Calculated properties

Li2CuTeS3I [Cm], -1% biaxial strain in the (010) plane
functional: GGA-PBE
average electron effective mass: 0.36 m₀

WSe3 [P4/ncc], -1.5% biaxial strain in the (001) plane, other dimensions held
functional: optB88-vdW
average electron effective mass: 0.33 m₀

S3Se2Zn5 [#160], at 3 GPa
functional: GGA-PBE
average electron effective mass: 0.16 m₀

Al3Ga5N8 [#8], -1.5% uniaxial strain along [001]
functional: GGA-PBEsol
average electron effective mass: 0.23 m₀